First-principles data

Q: What does r2SCAN give for ScRhSi2 (Pnma) (r2SCAN structure, axes b < a < c)?
A: The mean Fermi velocity is 5.06 ×10⁵ m/s.

Q: What does LAK give for NiAs-type scandium monotelluride (r2SCAN structure) (remark: without dispersion, so weakly bound layers or chains may lie too far apart)?
A: The mean Fermi velocity is 4.06 ×10⁵ m/s.

Q: What does HSE06 give for Zr₃AlN (Cmcm, No. 63) (r2SCAN structure, axes a < c < b)?
A: The mean Fermi velocity is 5.45 ×10⁵ m/s.

Q: What does HSE06 give for Ca₂Pd₃Ge (R3̄m, No. 166) (r2SCAN structure)?
A: The mean Fermi velocity is 8.57 ×10⁵ m/s.

Q: What does r²SCAN with spin–orbit coupling give for SrIn (Fdd2, No. 43) (r2SCAN structure, axes c < a < b) (remark: its Fermi surface is small, so slight doping could change this greatly)?
A: The mean Fermi velocity is 2.69 ×10⁵ m/s.

Q: What does HSE06 give for Sr7Au3 (P63mc) (r2SCAN structure)?
A: The mean Fermi velocity is 3.47 ×10⁵ m/s.

Task: estimate the HSE06 result for LaOsGe3 (I4mm) (r2SCAN structure).
Answer: mean Fermi velocity 6.56 ×10⁵ m/s

Task: estimate the HSE06 result for YAu₃ (Pmmn, No. 59) (r2SCAN structure, axes a < c < b).
Answer: mean Fermi velocity 8.73 ×10⁵ m/s